When F substituting for O in Ba2LaRuO6 (R-3) (1 in 18) is calculated with DFT-r2SCAN (remark: not the ground state), the a-axis length is 6.063 angstrom, the c-axis length is 14.81 angstrom, the average distance from the impurity site to its closest neighbour is 2.169 angstrom and the volume change per atom is 0.552 %. When the Al_Cd defect in Cs2CdI4 (P21/m) (substituted fraction x = 1/4) is calculated with DFT-HSE06, the a-axis length is 8.265 angstrom, the lattice constant b is 8.507 angstrom, the c-axis length is 11.14 angstrom, the average of the 4 shortest interatomic distances from the doping site is 2.759 angstrom and the volume change per atom is -0.649 %. We ran DFT-r2SCAN on the In_Al defect in Sr2PdZnAl6 (R-3) (substituted fraction x = 1/24) and found that its a-axis length is 6.633 angstrom, its c-axis length is 17.36 angstrom, its average of the 7 shortest interatomic distances from the doping site is 2.831 angstrom and its volume change per atom is 0.982 %. When In substituting for Mg (next to 8 Mg and 4 Sc) in Mg5Sc4 (I4/mmm) (20% In) is calculated with DFT-r2SCAN, the a-axis length is 9.473 angstrom, the c-axis length is 4.609 angstrom, the average of the 12 shortest interatomic distances from the doping site is 3.144 angstrom and the volume change per atom is -2.292 %. When the In_Ir defect in D019 MoIr3 (substituted fraction x = 1/18) is calculated with DFT-r2SCAN, the a-axis length is 5.526 angstrom, the c-axis length is 4.421 angstrom, the average of the 12 shortest interatomic distances from the doping site is 2.791 angstrom and the volume change per atom is 1.578 %. When the Ru_Ge defect in β-Ge3N4 (P63/m) (substituted fraction x = 1/12) is calculated with DFT-r2SCAN, the a-axis length is 8.021 angstrom, the c-axis length is 3.098 angstrom, the average of the 4 shortest interatomic distances from the doping site is 1.926 angstrom and the volume change per atom is 0.742 %. When Ti5Cu (Cmmm) is calculated with DFT-r2SCAN, the a-axis length is 4.023 angstrom, the lattice constant b is 11.97 angstrom, the c-axis length is 4.030 angstrom, the density ρ is 5.184 g/cc, the mean nearest-neighbour distance is 2.811 angstrom and the separation of the closest pair of atoms is 2.807 angstrom. When ordered In0.375Ga0.5Al0.125N (Pm) is calculated with DFT-r2SCAN, the a-axis length is 5.387 angstrom, the lattice constant b is 3.300 angstrom and the c-axis length is 11.52 angstrom. We ran DFT-r2SCAN on ordered Ga0.6Al0.4As (Cm) and found that its a-axis length is 6.948 angstrom, its lattice constant b is 4.012 angstrom and its c-axis length is 16.52 angstrom. We ran DFT-r2SCAN on zinc-blende Si0.5Ge0.5 and found that its a-axis length is 5.543 angstrom. We ran DFT-r2SCAN on the Pt_Ge defect in MgGeAs2 (I-42d) (substituted fraction x = 1/8) and found that its a-axis length is 5.987 angstrom, its c-axis length is 10.99 angstrom, its average of the 4 shortest interatomic distances from the doping site is 2.410 angstrom and its volume change per atom is -0.191 %. We ran r²SCAN+D3(BJ) on ordered W0.5Mo0.5S0.5Se1.5 (Pmm2) and found that its a-axis length is 3.270 angstrom, its lattice constant b is 12.90 angstrom and its c-axis length is 5.654 angstrom. When TiPtS2Se2 (Pm) is calculated with r²SCAN+rVV10, the a-axis length is 5.884 angstrom, the lattice constant b is 3.544 angstrom and the c-axis length is 5.928 angstrom. When the Cl_S defect in ordered BeS0.5Te0.5 (I-42d) (substituted fraction x = 1/8) is calculated with DFT-r2SCAN, the a-axis length is 5.285 angstrom, the c-axis length is 10.55 angstrom, the average of the 4 shortest interatomic distances from the doping site is 2.407 angstrom and the volume change per atom is 0.978 %. We ran DFT-r2SCAN on the Sb_Ge defect in Cs3GeF7 (P4/mbm) (substituted fraction x = 1/4) and found that its a-axis length is 8.416 angstrom, its c-axis length is 6.315 angstrom, its average of the 6 shortest interatomic distances from the doping site is 2.032 angstrom and its volume change per atom is 2.506 %. We ran DFT-r2SCAN on the Si_In defect (next to 12 Cu, 3 In and 1 Mg) in MgCu8In3 (P3m1) (substituted fraction x = 1/9) and found that its a-axis length is 5.018 angstrom, its c-axis length is 7.837 angstrom, its average of the 16 shortest interatomic distances from the doping site is 2.901 angstrom and its volume change per atom is -1.104 %. We ran DFT-r2SCAN on the S_O defect (next to 4 Lu) in Lu2Ir2O7 pyrochlore (substituted fraction x = 1/28) and found that its a-axis length is 10.18 angstrom, its average of the 4 shortest interatomic distances from the doping site is 2.450 angstrom and its volume change per atom is 3.490 %. We ran DFT-HSE06 on BaMgF4 (Cmcm) and found that its a-axis length is 4.172 angstrom, its lattice constant b is 14.55 angstrom and its c-axis length is 5.759 angstrom. We ran DFT-r2SCAN on Fe substituting for V in Mg2VRh5B2 (P4/mbm) (1 in 4) and found that its a-axis length is 9.363 angstrom, its c-axis length is 2.893 angstrom, its average of the 10 shortest interatomic distances from the doping site is 2.631 angstrom and its volume change per atom is -0.202 %. We ran DFT-r2SCAN on the N_C defect (5-fold site) in Mg2C3 (C2/m) (substituted fraction x = 1/36) and found that its a-axis length is 4.712 angstrom, its lattice constant b is 4.663 angstrom, its c-axis length is 5.112 angstrom, its average distance from the impurity site to its closest neighbour is 1.284 angstrom and its volume change per atom is 0.065 %. We ran DFT-r2SCAN on tetragonal TlS (I4/mcm) and found that its a-axis length is 7.871 angstrom and its c-axis length is 6.897 angstrom. In the lab, it shows a = 7.79, c = 6.8 Å (TlSe type (B37), tetragonal, X-ray diffraction). We ran DFT-r2SCAN on the Zr_Hf defect (site 3 of 3) in Hf3NbMo2N6 (R3) (substituted fraction x = 1/12) and found that its a-axis length is 5.163 angstrom, its c-axis length is 17.33 angstrom, its average of the 6 shortest interatomic distances from the doping site is 2.277 angstrom and its volume change per atom is 0.145 %. When La2CuGa4Al3 (C222) is calculated with DFT-r2SCAN, the a-axis length is 6.128 angstrom, the lattice constant b is 6.136 angstrom and the c-axis length is 10.59 angstrom. When TaIrCu4 (F-43m) is calculated with DFT-r2SCAN, the a-axis length is 6.704 angstrom, the density ρ is 13.83 g/cc, the mean nearest-neighbour distance is 2.502 angstrom and the mean nearest-neighbour (NN) distance of copper for a coordination number of 6 is 2.370 angstrom.